- FrK2F3 (P-3m1), uniaxial [0001] strain of -1.2%: DD-RSH-CAM calculated band gap E_g 10.85 eV
- CuBC4N4 (P-43m): GW (G₀W₀@LDA) calculated band gap E_g 5.22 eV
- CaAuInGa (C2/m): MS-B86bl calculated band gap E_g 0.00 eV
- MgHg2Se2Te (Imm2): HSE06 calculated band gap E_g 0.83 eV